Simulation summary

Si(110) with a single hydrogen atom chemisorbed on each first-layer silicon atom, etch step (*Si)(*SiH)2Si• + SF6(g) → (*Si)(*SiH)2SiF + SF5(g) (the dangling bond taking F from SF6), 1.25 nm² supercell
functional: transition-state theory on HSE06-D3(BJ)//r2SCAN+rVV10
remark: this method missed its lab check on barriers; semilocal DFT tends to lower or remove radicals' barriers
common logarithm of the rate in s⁻¹ per empty site for crossing the barrier from the gas at 1 Torr and 25 °C: -2.5
common logarithm of the rate in s⁻¹ per empty site for crossing the barrier from the gas at 1 Torr and 250 °C: 0.2
common logarithm of the rate in s⁻¹ per empty site for crossing the barrier from the gas at 1 Torr and 600 °C: 1.8
log10 of the forward rate constant (s⁻¹) at 25 °C, starting from the adsorbed reactant: 5.3
log10 of the forward rate constant (s⁻¹) at 250 °C, starting from the adsorbed reactant: 8.8

α-cristobalite SiO2(101) with a surface NH2 density of 4.9 nm⁻², etch step (*O)2SiF2 + HF(g) → (*O)SiF3 + *OH (HF breaking the Si-O back bond; once the site has reacted with 1 HF), 1.63 nm² supercell
functional: transition-state theory on r2SCAN+rVV10
remark: this method missed its lab check on barriers; the surface is metastable, as it has a lower form
common logarithm of the rate in s⁻¹ per empty site for crossing the barrier from the gas at 1 Torr and 250 °C: -4.7
common logarithm of the rate in s⁻¹ per empty site for crossing the barrier from the gas at 1 Torr and 600 °C: -2.1
log10 of the forward rate constant (s⁻¹) at 25 °C, starting from the adsorbed reactant: -9.7
log10 of the forward rate constant (s⁻¹) at 250 °C, starting from the adsorbed reactant: -0.3
log10 of the forward rate constant (s⁻¹) at 600 °C, starting from the adsorbed reactant: 4.7

β-phase Si3N4(0001) with surface densities of 6.0 nm⁻² for fluorine and 6.0 nm⁻² for NH, ligand transfer F* + AlCl(CH3)2 → Cl* + AlF(CH3)2, which hands Cl to a top Si atom (originally bonded to 3 N and 1 F), surface unit cell of 1.50 nm²
functional: transition-state theory on HSE06-D3(BJ)//r2SCAN+rVV10
remark: r2SCAN+rVV10 missed its lab check on barriers; a higher saddle may lie on the way
log10 of the pseudo-first-order rate constant in s⁻¹ per free site, from the gas at 1 Torr and 150 °C: -8.7
log10 of the pseudo-first-order rate constant in s⁻¹ per free site, from the gas at 1 Torr and 250 °C: -7.1
log10 of the pseudo-first-order rate constant in s⁻¹ per free site, from the gas at 1 Torr and 350 °C: -6.0
base-10 logarithm of the forward rate constant in s⁻¹ at 150 °C, with the adsorbed state as the initial state: -7.0
base-10 logarithm of the forward rate constant in s⁻¹ at 250 °C, with the adsorbed state as the initial state: -3.4
base-10 logarithm of the forward rate constant in s⁻¹ at 350 °C, with the adsorbed state as the initial state: -0.9

θ-TaN(0001), with a full layer of NH in the places of the next N, reaction N-Ta(NtBu)(NEt2)2* + H → N-Ta(NtBu)(NEt2)* + HNEt2 (ligand's removal by a hydrogen atom; following N-H* + Ta(NtBu)(NEt2)3 → N-Ta(NtBu)(NEt2)2* + HNEt2; the grafted Ta is bonded to one N of the surface), 0.89 nm² cell
functional: transition-state theory on RPBE//r2SCAN+rVV10
remark: not checked against measurements; its electronic state is in doubt
lg(r/s⁻¹) per free surface site, gas → TS, 1 Torr, 400 °C: 3.1
base-10 logarithm of the rate constant (s⁻¹) at 100 °C, with the adsorbed state as the initial state: 1.1
base-10 logarithm of the rate constant (s⁻¹) at 200 °C, with the adsorbed state as the initial state: 3.7
base-10 logarithm of the rate constant (s⁻¹) at 300 °C, with the adsorbed state as the initial state: 5.4
base-10 logarithm of the rate constant (s⁻¹) at 400 °C, with the adsorbed state as the initial state: 6.6

otherwise unpassivated GaN(11-20) surface, reaction H2O(g) + C2H5* → OH* + C2H6(g) (exchange with a surface group; the molecule's H atom bonds to the surface group's C atom, and the rest of the molecule stays on the surface) at a surface Ga atom, neighbouring N capped by H, 1.14 nm² simulation cell
functional: transition-state theory on ωB97M-V//r2SCAN+rVV10
remark: not checked against measurements
lg(r/s⁻¹) per free surface site, gas → TS, 1 Torr, 700 °C: 2.2
lg(r/s⁻¹) per free surface site, gas → TS, 1 Torr, 900 °C: 2.2
lg(r/s⁻¹) per free surface site, gas → TS, 1 Torr, 1100 °C: 2.3
base-10 logarithm of the rate constant (s⁻¹) at 700 °C, with the adsorbed state as the initial state: 5.9
base-10 logarithm of the rate constant (s⁻¹) at 900 °C, with the adsorbed state as the initial state: 7.2
base-10 logarithm of the rate constant (s⁻¹) at 1100 °C, with the adsorbed state as the initial state: 8.1

hydrogen-terminated 4H-SiC(0001) with one Si-H bond per top-layer Si atom, etch step (*C)3Si• + PF5(g) → (*C)3SiF + PF4(g) (the dangling bond taking F from PF5), 0.98 nm² supercell
functional: transition-state theory on r2SCAN+rVV10
remark: this method missed its lab check on barriers; on the hexagonally stacked one of this polytype's two terraces; semilocal DFT tends to lower or remove radicals' barriers
common logarithm of the rate in s⁻¹ per empty site for crossing the barrier from the gas at 1 Torr and 25 °C: -6.1
common logarithm of the rate in s⁻¹ per empty site for crossing the barrier from the gas at 1 Torr and 250 °C: -2.4
common logarithm of the rate in s⁻¹ per empty site for crossing the barrier from the gas at 1 Torr and 600 °C: -0.1
log10 of the forward rate constant (s⁻¹) at 25 °C, starting from the adsorbed reactant: 1.4
log10 of the forward rate constant (s⁻¹) at 250 °C, starting from the adsorbed reactant: 6.3

C(100)-(2×1):H diamond, singly H-terminated dimer atoms, etch step H2O2(g) → H2O (near the surface, with no covalent bond to it) + O (on a further C and a further H), with the surface's C-H parted (the first reaction of H2O2 near the C-C dimer bond of (*C)2(*CH)CH), surface unit cell of 1.01 nm²
functional: transition-state theory on r2SCAN+rVV10
remark: this method missed its lab check on barriers; another bond may react more easily
log10 of the pseudo-first-order rate constant in s⁻¹ per free site, from the gas at 1 Torr and 25 °C: -14.9
log10 of the pseudo-first-order rate constant in s⁻¹ per free site, from the gas at 1 Torr and 250 °C: -7.0
log10 of the pseudo-first-order rate constant in s⁻¹ per free site, from the gas at 1 Torr and 600 °C: -2.6
base-10 logarithm of the forward rate constant in s⁻¹ at 25 °C, with the adsorbed state as the initial state: -8.2
base-10 logarithm of the forward rate constant in s⁻¹ at 250 °C, with the adsorbed state as the initial state: 0.7

fluorinated m-HfO2(-111) with 18.3 F/nm², ligand transfer F* + Al(CH3)3 → CH3* + AlF(CH3)2, which hands CH3 to a top Hf atom (originally bonded to 5 F and 3 O; already with 1 CH3 in place of as many F), surface unit cell of 1.31 nm²
functional: transition-state theory on r2SCAN+rVV10
remark: this method missed its lab check on barriers; a higher saddle may lie on the way; a surface atom is also pulled from its site; the products lie above the transition state; the starting surface has a lower form; the surface is metastable, as it has a lower form
log10 of the pseudo-first-order rate constant in s⁻¹ per free site, from the gas at 1 Torr and 150 °C: -2.3
log10 of the pseudo-first-order rate constant in s⁻¹ per free site, from the gas at 1 Torr and 250 °C: -2.1
log10 of the pseudo-first-order rate constant in s⁻¹ per free site, from the gas at 1 Torr and 350 °C: -1.9
base-10 logarithm of the forward rate constant in s⁻¹ at 150 °C, with the adsorbed state as the initial state: 1.1
base-10 logarithm of the forward rate constant in s⁻¹ at 250 °C, with the adsorbed state as the initial state: 3.0
base-10 logarithm of the forward rate constant in s⁻¹ at 350 °C, with the adsorbed state as the initial state: 4.3

I-Ge(100) surface (2×1, 1 I on each dimer atom), etch step (*Ge)2(*GeI)GeI + HI(g) → (*Ge)2GeI2 + *GeHI (HI breaking the Ge-Ge dimer bond), 1.28 nm² supercell
functional: transition-state theory on RPBE//r2SCAN+rVV10
remark: r2SCAN+rVV10 missed its lab check on barriers
common logarithm of the rate in s⁻¹ per empty site for crossing the barrier from the gas at 1 Torr and 25 °C: -46.7
common logarithm of the rate in s⁻¹ per empty site for crossing the barrier from the gas at 1 Torr and 250 °C: -25.4
common logarithm of the rate in s⁻¹ per empty site for crossing the barrier from the gas at 1 Torr and 600 °C: -13.9

H-covered Si0.5Ge0.5(100) surface (2×1, 1 H on each dimer atom), etch step (*Ge)2(*SiH)Ge• + CCl4(g) → (*Ge)2(*SiH)GeCl + CCl3(g) (the dangling bond taking Cl from CCl4), 1.22 nm² supercell
functional: transition-state theory on RPBE//r2SCAN+rVV10
remark: r2SCAN+rVV10 missed its lab check on barriers; one random arrangement of the alloy; semilocal DFT tends to lower or remove radicals' barriers
common logarithm of the rate in s⁻¹ per empty site for crossing the barrier from the gas at 1 Torr and 25 °C: -1.2
common logarithm of the rate in s⁻¹ per empty site for crossing the barrier from the gas at 1 Torr and 250 °C: 0.3
common logarithm of the rate in s⁻¹ per empty site for crossing the barrier from the gas at 1 Torr and 600 °C: 1.3

Y2O3(111) (bixbyite, Ia-3, fluorinated surface, 3.1 F/nm²), ligand transfer F* + SiHCl(CH3)2 → Cl* + SiHF(CH3)2, which hands Cl to a top Y atom (originally bonded to 3 O and 3 F), surface unit cell of 1.94 nm²
functional: transition-state theory on r2SCAN+rVV10
remark: this method missed its lab check on barriers
log10 of the pseudo-first-order rate constant in s⁻¹ per free site, from the gas at 1 Torr and 150 °C: -4.6
log10 of the pseudo-first-order rate constant in s⁻¹ per free site, from the gas at 1 Torr and 250 °C: -3.6
log10 of the pseudo-first-order rate constant in s⁻¹ per free site, from the gas at 1 Torr and 350 °C: -2.9

a-GaF3, ligand transfer F* + SiCl4 → Cl* + SiFCl3, which hands Cl to a top Ga atom (originally bonded to 5 F), surface unit cell of 1.39 nm²
functional: transition-state theory on r2SCAN+rVV10
remark: this method missed its lab check on barriers; one site of one small amorphous model
log10 of the pseudo-first-order rate constant in s⁻¹ per free site, from the gas at 1 Torr and 150 °C: 1.4
log10 of the pseudo-first-order rate constant in s⁻¹ per free site, from the gas at 1 Torr and 250 °C: 1.3
log10 of the pseudo-first-order rate constant in s⁻¹ per free site, from the gas at 1 Torr and 350 °C: 1.2
base-10 logarithm of the forward rate constant in s⁻¹ at 150 °C, with the adsorbed state as the initial state: 6.8
base-10 logarithm of the forward rate constant in s⁻¹ at 250 °C, with the adsorbed state as the initial state: 7.7
base-10 logarithm of the forward rate constant in s⁻¹ at 350 °C, with the adsorbed state as the initial state: 8.3

a-HfOF2, ligand transfer F* + AlCl(CH3)2 → Cl* + AlF(CH3)2, which hands Cl to a top Hf atom (originally bonded to 6 F), surface unit cell of 1.39 nm²
functional: transition-state theory on rev-vdW-DF2//r2SCAN+rVV10
remark: r2SCAN+rVV10 missed its lab check on barriers; a lower path may exist; one site of one small amorphous model; the barrier may be largely the molecule's release from another site; the products lie above the transition state
log10 of the pseudo-first-order rate constant in s⁻¹ per free site, from the gas at 1 Torr and 350 °C: 3.4
base-10 logarithm of the forward rate constant in s⁻¹ at 150 °C, with the adsorbed state as the initial state: 0.3
base-10 logarithm of the forward rate constant in s⁻¹ at 250 °C, with the adsorbed state as the initial state: 2.5
base-10 logarithm of the forward rate constant in s⁻¹ at 350 °C, with the adsorbed state as the initial state: 3.9

otherwise uncovered AlN(11-20), reaction NH3(g) + C2H5* → NH2* + C2H6(g) (exchange with a surface group; the molecule's H atom bonds to the surface group's C atom, and the rest of the molecule stays on the surface) at a surface Al atom, adsorbate on an adjacent N: H, cell area: 1.07 nm²
functional: transition-state theory on rev-vdW-DF2//r2SCAN+rVV10
remark: not checked against measurements
log_10 r for barrier crossing from the gas phase (r in s⁻¹ per unoccupied site, p = 1 Torr, T = 1100 °C): 4.0
log_10 r for barrier crossing from the gas phase (r in s⁻¹ per unoccupied site, p = 1 Torr, T = 1350 °C): 3.9
log_10 r for barrier crossing from the gas phase (r in s⁻¹ per unoccupied site, p = 1 Torr, T = 1600 °C): 3.8
log_10 k(1100 °C) for barrier crossing by the adsorbed reactant (k in s⁻¹): 8.9
log_10 k(1350 °C) for barrier crossing by the adsorbed reactant (k in s⁻¹): 9.6
log_10 k(1600 °C) for barrier crossing by the adsorbed reactant (k in s⁻¹): 10.1

GaAs(110) with Ga-OH and As-H surface groups, one on each top Ga and As atom, reaction O-H* + WF6 → O-WF5* + HF (first ligand exchange), surface cell area 1.35 nm²
functional: transition-state theory on rev-vdW-DF2//r2SCAN+rVV10
remark: r2SCAN+rVV10 missed its lab check on barriers
lg(r/s⁻¹) per free surface site, gas → TS, 1 Torr, 100 °C: -0.5
lg(r/s⁻¹) per free surface site, gas → TS, 1 Torr, 200 °C: -0.4
lg(r/s⁻¹) per free surface site, gas → TS, 1 Torr, 300 °C: -0.3
lg(r/s⁻¹) per free surface site, gas → TS, 1 Torr, 400 °C: -0.3
base-10 logarithm of the rate constant (s⁻¹) at 100 °C, with the adsorbed state as the initial state: 2.1
base-10 logarithm of the rate constant (s⁻¹) at 200 °C, with the adsorbed state as the initial state: 4.5

bare zinc-blende ZnS(110), etch step HCl(g) → Cl (on 1 Zn) + H (on 1 S), with the surface's Zn-S parted (HCl splitting its H-Cl bond, starting over Zn and S), 1.22 nm² supercell
functional: transition-state theory on rev-vdW-DF2//r2SCAN+rVV10
remark: not checked against measurements; a lower path may exist
common logarithm of the rate in s⁻¹ per empty site for crossing the barrier from the gas at 1 Torr and 25 °C: 1.8
common logarithm of the rate in s⁻¹ per empty site for crossing the barrier from the gas at 1 Torr and 250 °C: 2.2
common logarithm of the rate in s⁻¹ per empty site for crossing the barrier from the gas at 1 Torr and 600 °C: 2.6
log10 of the forward rate constant (s⁻¹) at 25 °C, starting from the adsorbed reactant: 3.3
log10 of the forward rate constant (s⁻¹) at 250 °C, starting from the adsorbed reactant: 7.5
log10 of the forward rate constant (s⁻¹) at 600 °C, starting from the adsorbed reactant: 9.7

clean NiO(100), etch step PF3(g) → F (on 1 Ni) + PF2 (on 1 O), which forms POF2, where the POF2 is held as an anion (PF3 breaking its P-F bond), surface unit cell of 1.38 nm²
functional: transition-state theory on HSE06-D3(BJ)//r2SCAN+rVV10
remark: not checked against measurements; no Hubbard U
log10 of the pseudo-first-order rate constant in s⁻¹ per free site, from the gas at 1 Torr and 25 °C: -3.0
log10 of the pseudo-first-order rate constant in s⁻¹ per free site, from the gas at 1 Torr and 250 °C: -1.1
log10 of the pseudo-first-order rate constant in s⁻¹ per free site, from the gas at 1 Torr and 600 °C: 0.1
log10 k (k in s⁻¹) at 25 °C, starting from an intermediate: -4.2
log10 k (k in s⁻¹) at 250 °C, starting from an intermediate: 3.5
log10 k (k in s⁻¹) at 600 °C, starting from an intermediate: 7.5

InP(111)A-2×2, otherwise clean, reaction AsH3(g) + Cl* → AsH2* + HCl(g) (exchange with a surface group; the molecule's H atom bonds to the surface group's Cl atom, and the rest of the molecule stays on the surface) at a surface In atom, neighbouring P capped by H, 1.80 nm² simulation cell
functional: transition-state theory on ωB97M-V//r2SCAN+rVV10
remark: not checked against measurements; the barrier may be largely the molecule's release from another site; the products lie above the transition state; the saddle may be that of another motion
lg(r/s⁻¹) per free surface site, gas → TS, 1 Torr, 400 °C: -1.8
lg(r/s⁻¹) per free surface site, gas → TS, 1 Torr, 550 °C: -0.9
lg(r/s⁻¹) per free surface site, gas → TS, 1 Torr, 700 °C: -0.2
base-10 logarithm of the rate constant (s⁻¹) at 400 °C, with the adsorbed state as the initial state: 4.4
base-10 logarithm of the rate constant (s⁻¹) at 550 °C, with the adsorbed state as the initial state: 5.9
base-10 logarithm of the rate constant (s⁻¹) at 700 °C, with the adsorbed state as the initial state: 7.0

bare InSb(110), reaction H2O(g) → OH* + H* (dissociative adsorption; OH goes to the In atom and H to the Sb atom) at two bonded surface atoms (bare In and bare Sb), surface cell area 1.80 nm²
functional: transition-state theory on ωB97M-V//r2SCAN+rVV10
remark: r2SCAN+rVV10 missed its lab check on barriers
lg(r/s⁻¹) per free surface site, gas → TS, 1 Torr, 300 °C: -5.8
lg(r/s⁻¹) per free surface site, gas → TS, 1 Torr, 400 °C: -4.5
lg(r/s⁻¹) per free surface site, gas → TS, 1 Torr, 500 °C: -3.5
base-10 logarithm of the rate constant (s⁻¹) at 300 °C, with the adsorbed state as the initial state: -1.8
base-10 logarithm of the rate constant (s⁻¹) at 400 °C, with the adsorbed state as the initial state: 0.4
base-10 logarithm of the rate constant (s⁻¹) at 500 °C, with the adsorbed state as the initial state: 2.0

hydroxylated α-Al2O3(0001), with 15.3 bridging OH per nm², reaction (O)2Al(OiPr)* + H2O → (O)2Al(OH)* + iPrOH (co-reactant's ligand exchange; following O-H* + AlMe2(OiPr) → O-AlMe(OiPr)* + CH4 and then O-H* + O-AlMe(OiPr)* → (O)2Al(OiPr)* + CH4; the grafted Al is bonded to two O and one OH of the surface), 1.37 nm² cell
functional: transition-state theory on RPBE//r2SCAN+rVV10
remark: r2SCAN+rVV10 missed its lab check on barriers
lg(r/s⁻¹) per free surface site, gas → TS, 1 Torr, 100 °C: -5.6
lg(r/s⁻¹) per free surface site, gas → TS, 1 Torr, 200 °C: -4.0
lg(r/s⁻¹) per free surface site, gas → TS, 1 Torr, 300 °C: -3.0
lg(r/s⁻¹) per free surface site, gas → TS, 1 Torr, 400 °C: -2.3
base-10 logarithm of the rate constant (s⁻¹) at 100 °C, with the adsorbed state as the initial state: 2.7
base-10 logarithm of the rate constant (s⁻¹) at 200 °C, with the adsorbed state as the initial state: 4.8

Ge(001)-(2×1)-H surface, reaction SiH3CH3(g) + H* → SiH2CH3* + H2(g) (exchange with a surface group; the two bonds swap partners) at a surface Sn atom next to Ge, surface cell area 2.56 nm²
functional: transition-state theory on r2SCAN+rVV10
remark: not checked against measurements; a lower path may exist
lg(r/s⁻¹) per free surface site, gas → TS, 1 Torr, 300 °C: -14.0
lg(r/s⁻¹) per free surface site, gas → TS, 1 Torr, 400 °C: -11.5
lg(r/s⁻¹) per free surface site, gas → TS, 1 Torr, 500 °C: -9.6
base-10 logarithm of the rate constant (s⁻¹) at 300 °C, with the adsorbed state as the initial state: -5.7
base-10 logarithm of the rate constant (s⁻¹) at 400 °C, with the adsorbed state as the initial state: -3.0
base-10 logarithm of the rate constant (s⁻¹) at 500 °C, with the adsorbed state as the initial state: -1.0

TiN(111) with a complete O layer at the next N layer's sites and H on 1/3 of the O, reaction O-H* + TiCl4 → O-TiCl3* + HCl (first ligand exchange), surface cell area 0.93 nm²
functional: transition-state theory on RPBE//r2SCAN+rVV10
remark: r2SCAN+rVV10 missed its lab check on barriers; a structure isn't fully relaxed
lg(r/s⁻¹) per free surface site, gas → TS, 1 Torr, 200 °C: -8.8
lg(r/s⁻¹) per free surface site, gas → TS, 1 Torr, 300 °C: -7.0
lg(r/s⁻¹) per free surface site, gas → TS, 1 Torr, 400 °C: -5.8

unpassivated Au(111) surface, reaction SiH4 → SiH3* + H* (dissociative adsorption), surface cell area 1.16 nm²
functional: transition-state theory on rev-vdW-DF2//r2SCAN+rVV10
remark: r2SCAN+rVV10 missed its lab check on barriers
lg(r/s⁻¹) per free surface site, gas → TS, 1 Torr, 100 °C: -0.5
lg(r/s⁻¹) per free surface site, gas → TS, 1 Torr, 200 °C: 0.3
lg(r/s⁻¹) per free surface site, gas → TS, 1 Torr, 300 °C: 0.8
lg(r/s⁻¹) per free surface site, gas → TS, 1 Torr, 400 °C: 1.2
base-10 logarithm of the rate constant (s⁻¹) at 100 °C, with the adsorbed state as the initial state: 5.5
base-10 logarithm of the rate constant (s⁻¹) at 200 °C, with the adsorbed state as the initial state: 6.7

hydroxylated β-Ga2O3 substrate, (010) face, OH site density 5.8 nm^-2 (terminal) and 5.8 nm^-2 (bridging), reaction O-GaEt2* + O3 → O-GaEt(CH2CH2-OOOH)* (oxidant's insertion; following O-H* + GaEt3 → O-GaEt2* + C2H6; the grafted Ga is bonded to one O and one OH of the surface), surface cell area 1.37 nm²
functional: transition-state theory on rev-vdW-DF2//r2SCAN+rVV10
remark: not checked against measurements; a higher saddle may lie on the way; a lower path may exist; one determinant describes ozone poorly
lg(r/s⁻¹) per free surface site, gas → TS, 1 Torr, 200 °C: 3.8
lg(r/s⁻¹) per free surface site, gas → TS, 1 Torr, 300 °C: 3.5
lg(r/s⁻¹) per free surface site, gas → TS, 1 Torr, 400 °C: 3.3